Simulation summary

1. amorphous SiO2 with 4.1 OH per nm², reaction [C11H19O2]* + RuO4 → [C11H19O2]O2RuO2* at a full inhibitor layer of 2,2,6,6-tetramethyl-3,5-heptanedione (enol) (bound by Hthd + OH* → C11H19O2* + H2O; 1.4 per nm²), 1.45 nm² cell, gas at 10 Pa: transition-state theory on r2SCAN+rVV10 (remark: not checked against measurements; one patch of a glass that a learned potential made; the product can fall back, so it assumes a further step that takes 1 s; the reference layer relaxed to a lower form; the slab has a lower form; with estimated vibrations) common logarithm of the net per-site reaction rate in s⁻¹ at 150 °C, competition from other reactions ignored -1.9, common logarithm of the net per-site reaction rate in s⁻¹ at 250 °C, competition from other reactions ignored -1.6, common logarithm of the net per-site reaction rate in s⁻¹ at 350 °C, competition from other reactions ignored -2.6